At the DFT (PBE) level, ordered Sn0.25Si0.75O2 [C2/m] shows a hole mass (harmonic mean over directions) of 1.370 m_e.
At the DFT-LDA level, Al2PAs [P3m1] shows a hole mass (harmonic mean over directions) of 0.347 m_e.
According to DFT (PBEsol), Cs2LiIrC6N6 [Fm-3m] (+1.2% biaxial strain in the (001) plane) (remark: doubtful) has a hole mass (harmonic mean over directions) of 2.185 m_e.
At the DFT (PBE) level, Zn2As2O7 (zinc pyroarsenate) [C2/m] (at a pressure of 3 GPa) shows a hole mass (harmonic mean over directions) of 1.745 m_e.